Computed values

UCuSb2 [P4/nmm, No. 129]
functional: r2SCAN meta-GGA
net magnetization: 0.65 μB per atom